First-principles data

rhombohedral SrCN2(11-20) deposited on 4H-CdBr2(0001) [4H polytype], lattice match 2 | r²SCAN+rVV10 | ideal work of separation: 0.241 J/m^2 | shortest nearest-neighbour distance across the interface: 3.19 Å | interface dipole potential: -0.0861 eV
ZnxCd1−xSe (x = 0.125)/Zn0.3125Cd0.6875S0.5625Se0.4375 heterojunction, pseudomorphic on Zn0.25Cd0.75Se(001) | HSE06 + spin-orbit coupling | conduction band lineup (Zn0.3125Cd0.6875S0.5625Se0.4375 measured from Zn0.125Cd0.875Se): 0.183 eV | valence band lineup (Zn0.125Cd0.875Se measured from Zn0.3125Cd0.6875S0.5625Se0.4375): 0.193 eV | calculated bandgap of Zn0.125Cd0.875Se: 1.44 eV | calculated bandgap of Zn0.3125Cd0.6875S0.5625Se0.4375: 1.81 eV
cubic TlBr(100)/Ruddlesden-Popper Ba2ZrS4(001) junction | r²SCAN+rVV10 with HSE06 band edges | valence band lineup (TlBr measured from Ba2ZrS4): -0.141 eV | conduction band lineup (TlBr measured from Ba2ZrS4): 0.347 eV
fcc Au(110) deposited on monoclinic TiS3(001) | r²SCAN+rVV10 with HSE06 band edges (remark: this method failed a lab check: a barrier's change between two metals on one substrate) | Schottky barrier to the conduction band: 0.217 eV | Schottky barrier to the valence band: 0.869 eV
hexagonal Si3N4(10-10) deposited on rhombohedral AlF3(11-20) | r²SCAN+rVV10 | ideal work of separation: 1.15 J/m^2 | shortest nearest-neighbour distance across the interface: 1.71 Å | interface dipole potential: -2.58 eV
Ba2Ti6O11N2 in Cm | TASK | calculated difference between the minimum direct gap and the fundamental gap with the TASK functional: 0.03 eV
rhombohedral NaScO2(10-14) deposited on tetragonal SnF4(001) | r²SCAN+rVV10 | ideal work of separation: 0.317 J/m^2 | shortest nearest-neighbour distance across the interface: 2.39 Å | interface dipole potential: -1.87 eV
cubic Ir3ScB in No. 221 | DFT (PBEsol) | bulk modulus B: 260 GPa
GaAs/AlAs0.3125P0.625Sb0.0625 heterojunction, pseudomorphic on GaAs(001) | HSE06 + spin-orbit coupling | conduction band lineup (AlAs0.3125P0.625Sb0.0625 measured from GaAs): -0.154 eV | valence band lineup (GaAs measured from AlAs0.3125P0.625Sb0.0625): 0.552 eV | calculated bandgap of GaAs: 1.30 eV | calculated bandgap of AlAs0.3125P0.625Sb0.0625: 1.70 eV
hexagonal V2AlC(0001) deposited on cubic BaO(100) | r²SCAN+rVV10 with HSE06 band edges (remark: this method failed a lab check: a barrier's change between two metals on one substrate) | Schottky barrier to the conduction band: 0.671 eV | Schottky barrier to the valence band: 2.56 eV
tetragonal Ba4Sb2O(001) deposited on hexagonal MoTe2(0001) | r²SCAN+rVV10 | ideal work of separation: 0.386 J/m^2 | shortest nearest-neighbour distance across the interface: 3.52 Å | interface dipole potential: -0.515 eV
Imma MgB7(001) on P63mc InN(10-10) | r²SCAN+rVV10 with HSE06 band edges | valence band lineup (MgB7 measured from InN): 0.532 eV | conduction band lineup (MgB7 measured from InN): 2.00 eV
a-Si0.6Sn0.4O2/GaN interface | r²SCAN with hybrid band edges (remark: a learned potential made the glass) | hole injection barrier: 2.74 eV
Fm-3m LaTe(100) on Cmme Pb2OClF(010) | r²SCAN+rVV10 (remark: this method failed a lab check: work of separation) | ideal work of separation: 0.504 J/m^2
α-Pt2Si(101) deposited on orthorhombic YSi(111), lattice match 2 | r²SCAN+rVV10 | ideal work of separation: 2.92 J/m^2 | shortest nearest-neighbour distance across the interface: 2.31 Å | contact potential difference: 1.22 eV
cubic BaF2(110)/tetragonal CuInS2(110) junction | r²SCAN+rVV10 with HSE06 band edges | valence band lineup (BaF2 measured from CuInS2): -4.44 eV | conduction band lineup (BaF2 measured from CuInS2): 3.21 eV
scheelite-type CaZnF4(112) deposited on monoclinic NdCuS2(001) | r²SCAN+rVV10 | ideal work of separation: 1.10 J/m^2 | shortest nearest-neighbour distance across the interface: 2.28 Å | interface dipole potential: -0.391 eV
tetragonal HfO2(001)/monoclinic TaON(100) junction | r²SCAN+rVV10 with HSE06 band edges | valence band lineup (HfO2 measured from TaON): -1.79 eV | conduction band lineup (HfO2 measured from TaON): 1.44 eV
hexagonal C(0001) deposited on orthorhombic SrH2(001) | r²SCAN+rVV10 | shortest nearest-neighbour distance across the interface: 3.00 Å | interface dipole potential: -0.105 eV
tetragonal Tb2O2Te(103) deposited on rhombohedral GeTe(11-20) | r²SCAN+rVV10 | ideal work of separation: 0.701 J/m^2 | shortest nearest-neighbour distance across the interface: 1.93 Å | interface dipole potential: -0.792 eV
fcc Pd(111) deposited on cubic LaTe(100) | r²SCAN+rVV10 | ideal work of separation: 2.85 J/m^2 | shortest nearest-neighbour distance across the interface: 2.65 Å | contact potential difference: 2.56 eV
CaYNi in Cmcm, partner: Ru(0001), face: (0 1 0) | a learned potential, on a structure that it relaxed and DFT didn't | adhesion work with the ruthenium (0001) surface predicted by a machine-learned interatomic potential on its own optimized geometry, without DFT optimization: 2.26 J/m^2 | wetting ratio Wad/2γ with Ru(0001) (ML potential at its own optimized geometry, not DFT-optimized): 0.347 | interface energy with Ru(0001) from a machine-learned potential (structure relaxed with that potential, not DFT): 1.48 J/m^2
hexagonal AlB2(10-11) deposited on hexagonal BaAgSb(11-20) | r²SCAN+rVV10 | shortest nearest-neighbour distance across the interface: 2.23 Å | interface dipole potential: 1.45 eV
P-4m2 InGaSb2(100) [zincblende (110)] on Fd-3m Si(110) | r²SCAN+rVV10 with HSE06 band edges | valence band lineup (InGaSb2 measured from Si): 0.258 eV